DFT results

zinc-blende CdS [F-43m], Re on Cd's site
functional: DD-RSH-CAM
distance between Re and its nearest neighbor S in the 0 charge state: 2.50 Å
Re displacement from the ideal lattice site, charge state 0: 0.03 Å